First-principles data

| Compound | Symmetry | Case | Method | Remark | Result |
|---|---|---|---|---|---|
| pristine W(110) | - | surface W atom (bonded to 10 W, and to Si and Cl of the adsorbate; 0.1 Å above the adsorbate-free surface's top heavy atom) beside reacted SiCl2 (split into ClSi (on W) and Cl (on W)), coverage 0.88 per nm² | r2SCAN on r2SCAN+rVV10 geometries | other products may be lower | Bader charge of W (ground state) 0.11 e; Bader charge of W (with the core hole, counting its charge) -0.51 e |
| NbSi2 (niobium disilicide) | P6_222 | tungsten diffusion via vacancies, on Nb's site, paired with a vacancy of Nb | r2SCAN meta-GGA | - | Bader charge of W (at the transition state) 0.07 e; magnetic moment of W (at the transition state) 0 μB; relaxation volume (at the transition state) 0.7 Å³; shortest W-Si distance (at the transition state) 2.36 Å |
| bare GaN(10-10) | - | W atom (bonded to 6 C, and to Ga of the surface) of intact adsorbed W(CO)6, coverage 1.01 per nm² | r2SCAN on r2SCAN+rVV10 geometries | at best metastable, as a reacted form is lower | Bader charge of W (ground state) 1.53 e; Bader charge of W (with the core hole, counting its charge) 1.23 e; adsorbate's gain of Bader electrons with the core hole (which overstates the charge transfer) 0.32 |
| 2H-molybdenum disulphide | - | tungsten-carbon pair (W(Mo)–C(S)), 2H polytype, at the measured lattice, charge 0, atom: W with 1 C at 2.02 Å and 5 S at 2.40 to 2.44 Å, part of the defect | r2SCAN meta-GGA | - | Bader charge of W (ground state) 1.48 e |